Calculated properties

At the r2SCAN+U shifted to the HSE06 gap level, Ba2ThMoO6 (space group I4/m, No. 87) shows a calculated onset above band gap of 2.03 eV, an onset of direct absorption at 10 per μm of 3.59 eV, a direct absorption at 589 nm of 0.0093 per μm and an efficiency of an ideal solar cell 0.5 μm thick by direct absorption of 1.0 %.
According to DFT-r2SCAN, AgAu9Sn2 (space group P-1, No. 2) has a plasma frequency of 4.68 eV, a rms Fermi velocity of 7.49 ×10⁵ m/s, a resistivity times mean free path of 17.9 ×10⁻¹⁶ Ω m², a lowest plasma frequency of 4.44 eV, a highest plasma frequency of 4.94 eV and a resistivity times mean free path along best axis of 16.5 ×10⁻¹⁶ Ω m².
According to DFT-HSE06, CaMn3(P2O7)2 (space group P21/c, No. 14) has a calculated band gap of 5.27 eV.
At the r2SCAN+rVV10 level, Ca2Ge2Bi (space group P4/mbm, No. 127) shows an interband ε2 (3 eV) of 11 and an interband ε2 (5 eV) of 6.1.
According to DFT-r2SCAN, half-Heusler VFeSb has a formation energy of -0.12 eV/atom.
According to r2SCAN+rVV10, K4Tl3Cl8 (space group C2/m) has a band centre from the Fermi level (filled shells, Cl 3p) of -1.80 eV.
According to DFT-r2SCAN, NaErP4O12 (space group P21/c, No. 14) has a mean Bader basin volume (Na) of 8.9 Å³, a mean Bader basin volume (Er) of 12.4 Å³, a mean Bader basin volume (P) of 2.8 Å³ and a mean Bader basin volume (O) of 15.6 Å³.
At the DFT-r2SCAN level, LiCa2Pd3 (space group R-3m, No. 166) shows a plasma frequency of 4.37 eV, a rms Fermi velocity of 5.89 ×10⁵ m/s, a resistivity times mean free path of 17.0 ×10⁻¹⁶ Ω m², a lowest plasma frequency of 3.67 eV, a highest plasma frequency of 4.68 eV and a resistivity times mean free path along best axis of 15.3 ×10⁻¹⁶ Ω m².
According to DFT-r2SCAN, V3RhAu (space group I4mm, No. 107) has a states at the Fermi level per eV per atom of its element (V 3d) of 0.94, a states at the Fermi level per eV per atom of its element (Rh 4d) of 0.52 and a states at the Fermi level per eV per atom of its element (Au 5d) of 0.14.
According to r2SCAN+rVV10, Ga2Nb3S6 (space group R32, No. 155) has a formation energy of -1.05 eV/atom.
According to DFT-r2SCAN, MgTiRhIr (space group F-43m) has a states at the Fermi level of 0.071 per eV per atom.
At the DFT-r2SCAN level, TiMo4Cr (space group C2/m, No. 12) shows a mean Bader charge (Ti) of 1.20 e, a mean Bader charge (Mo) of -0.32 e and a mean Bader charge (Cr) of 0.09 e.
At the DFT-r2SCAN level, Li6NI2Br (space group I4/m) shows a hole mass (in the ab plane) of 7.3 m_e and a hole mass (along c) of 8.7 m_e.
At the DFT-r2SCAN level, TiTa3Mn4 (space group P4/mmm) shows a resistivity times mean free path along worst axis of 13.5 ×10⁻¹⁶ Ω m² and a spin polarisation of current of -7 %.
At the r2SCAN+rVV10 level, C12H20MnN6O8S2 (space group C2/m) shows an energy above hull of 324 meV/atom, a cohesive energy of 4.42 eV/atom and a density of 1.62 g/cm³.
At the DFT-r2SCAN level, V2Rh5Ge (space group Pbam, No. 55) shows a states at the Fermi level per eV per atom of its element (V 3d) of 1.65, a states at the Fermi level per eV per atom of its element (Rh 4d) of 0.65, a states at the Fermi level per eV per atom of its element (Ge 4s) of 0.028 and a states at the Fermi level per eV per atom of its element (Ge 4p) of 0.10.
At the DFT-r2SCAN level, Hf4AuC2 (space group Cmcm, No. 63) shows a formation energy of -0.82 eV/atom.
According to DFT-r2SCAN, Sc4VRu5 (space group P4/mmm, No. 123) has an interband ε2 (0.5 eV) of 43, an interband ε2 (0.75 eV) of 27, an interband ε2 (1 eV) of 25, an interband ε2 (1.25 eV) of 31, an interband ε2 (1.5 eV) of 21 and an interband ε2 (2 eV) of 21.
At the DFT-r2SCAN level, ZrTaB2 (space group Amm2, No. 38) shows an electrons per atom (filled shells, Zr 4d) of 3.0, a band centre from the Fermi level (filled shells, Zr 4d) of -2.35 eV, an electrons per atom (filled shells, Ta 5d) of 3.8, a band centre from the Fermi level (filled shells, Ta 5d) of -2.41 eV, an electrons per atom (filled shells, B 2p) of 2.5 and a band centre from the Fermi level (filled shells, B 2p) of -3.72 eV.
At the DFT-r2SCAN level, CaMgBe2H8 (space group P-3, No. 147) shows a formation energy of -0.31 eV/atom.
According to DFT-HSE06, melilite-type Pr2Be2GeO7 (remark: 4f levels left out) has a calculated least direct gap of 6.09 eV.
At the DFT-r2SCAN level, YCu2P2 (space group P-3m1, No. 164) shows an interband ε2 (3 eV) of 8.0 and an interband ε2 (5 eV) of 8.8.
At the DFT-r2SCAN level, NdOs4B4 (space group P42/n, No. 86) shows a formation energy of -0.43 eV/atom.
At the r2SCAN+rVV10 shifted to the HSE06 gap level, bromine(I) fluoride (space group P212121, No. 19) shows a refractive index at 589 nm (along a) of 2.26, a refractive index at 589 nm (along b) of 2.09 and a refractive index at 589 nm (along c) of 1.71.